the product complex of the gas-phase abstraction ReF6 + CH3 → ReF5 + CH3F, triplet
functional: ωB97X-V
total Hirshfeld charge on the first reactant's atoms: -0.28 e
net spin population on the first reactant's atoms: 2.00